Calculated properties

Q: What does hybrid DFT (HSE06) give for ZnWN<sub>2</sub> (space group #194)?
A: The mass per unit volume is 10.12 g/cc.

Task: estimate the DFT (r2SCAN) result for LiNbSi<sub>2</sub> (space group #139).
Answer: E<sub>f</sub> -0.30 eV per atom